Simulation summary

Formula & Space group & Case & Method & Result & measured \\
\hline
TaZrAlSr3O9 & #156 & - & r²SCAN & ρ 6.21 g cm⁻³; E_compound − E_competing phases 25 meV/atom; energy of cohesion 6.63 eV/atom & - \\
BPH & #164 & - & r²SCAN & ρ 1.99 g cm⁻³; E_compound − E_competing phases 18 meV/atom; energy of cohesion 4.29 eV/atom & - \\
Ni4ScSi & #66 & - & r²SCAN & ρ 6.81 g cm⁻³; E_compound − E_competing phases 34 meV/atom; energy of cohesion 5.10 eV/atom; electronic density of states at the Fermi level N(E_F) 0.75 per eV per atom & - \\
Mo6BiY11Ba18O54 & #12 & - & r²SCAN & ρ 6.07 g cm⁻³; E_compound − E_competing phases 25 meV/atom; energy of cohesion 6.11 eV/atom & - \\
Ta4Au2N3 & #194 & - & PBEsol & ρ 16.71 g cm⁻³; E_compound − E_competing phases 47 meV/atom; electronic density of states at the Fermi level N(E_F) 0.16 per eV per atom & - \\
TiLi2N2 & #142 & - & r²SCAN & ρ 2.71 g cm⁻³; E_compound − E_competing phases 61 meV/atom; energy of cohesion 4.67 eV/atom & - \\
MoScBaKO6 & #216 & - & r²SCAN & ρ 5.18 g cm⁻³; E_compound − E_competing phases 38 meV/atom; energy of cohesion 5.83 eV/atom & - \\
PaB2C & #51 & - & r²SCAN & ρ 9.74 g cm⁻³; E_compound − E_competing phases 29 meV/atom; energy of cohesion 7.19 eV/atom; electronic density of states at the Fermi level N(E_F) 0.46 per eV per atom & - \\
Au12Ba11As12 & #193 & no spin & r²SCAN & ρ 8.04 g cm⁻³; energy of cohesion 3.80 eV/atom; electronic density of states at the Fermi level N(E_F) 0.136 per eV per atom & - \\
Mn2Ni3Bi4 & P42/m & - & r²SCAN & ρ 9.84 g cm⁻³; E_compound − E_competing phases 157 meV/atom; energy of cohesion 3.27 eV/atom; electronic density of states at the Fermi level N(E_F) 0.66 per eV per atom & - \\
Au2Nb2C & #164 & - & r²SCAN & ρ 12.60 g cm⁻³; energy of cohesion 5.83 eV/atom; electronic density of states at the Fermi level N(E_F) 0.359 per eV per atom & - \\
Bi2Zr6N5 & R-3m & - & r²SCAN+rVV10 & ρ 8.48 g cm⁻³; E_compound − E_competing phases 52 meV/atom; energy of cohesion 6.60 eV/atom; electronic density of states at the Fermi level N(E_F) 0.39 per eV per atom & - \\
beta-AlF3 & - & - & r²SCAN & ρ 2.86 g cm⁻³; E_compound − E_competing phases 8 meV/atom; energy of cohesion 5.42 eV/atom & AlF3 (R-3c): density 3.07 g/cm³ (288 to 298 K), cohesive energy 2067.5 kJ/mol (298 K, standard enthalpy of atomisation) \\
CuY2ErO6 & #2 & - & r²SCAN & ρ 6.57 g cm⁻³; E_compound − E_competing phases 22 meV/atom & - \\
AlPt2RhFe2 & #10 & - & r²SCAN & ρ 12.67 g cm⁻³; E_compound − E_competing phases 43 meV/atom; energy of cohesion 5.53 eV/atom; electronic density of states at the Fermi level N(E_F) 0.31 per eV per atom & - \\
Hf3TiGe7TcF32 & Cm & - & optB88-vdW & ρ 4.44 g cm⁻³; E_compound − E_competing phases 83 meV/atom & - \\